DFT results

DFT-r2SCAN gives barium scandium copper selenide (BaScCuSe3) (space group #63) a cell volume per atom of 24.1 Å³ per atom. DFT (LDA) gives barium rhodium tantalum oxide (Ba2RhTaO6) (space group #225) (remark: doubtful) a total (electronic + ionic) dielectric constant of 19.4.